DFT results

We ran harmonic transition-state theory on rev-vdW-DF2 on CH₂CHCHCH(a) → CH₂CHCHC(a) + H(a) on the Ru(101̄1) facet (remark: this method missed its lab check on barriers) and found that its log10 of the forward rate constant in s⁻¹ at 200 °C is 11.6, its log10 of the forward rate constant in s⁻¹ at 300 °C is 11.8, its log10 of the forward rate constant in s⁻¹ at 400 °C is 12.0 and its log10 of the reverse rate constant in s⁻¹ at 300 °C, per site at unit coverages is 5.2.